Calculated properties

At the MACE-MPA-0 (machine-learned potential) level, the V_Ba⁰ defect in BaMgAg [I4/mmm] (30-atom cell, μi = μi(pure element)) shows a formation energy of 1.5 eV.